Simulation summary

When Ta1 W6 (R-3) is calculated with DFT (PBEsol) (remark: without LO-TO splitting), the highest-frequency Γ mode without LO–TO splitting is 205 cm^-1. When Mo1 Nb1 S2 Se2 (Pm) is calculated with rev-vdW-DF2, the N(E) within ~0.4 eV of EF is 0.380 states/eV per atom.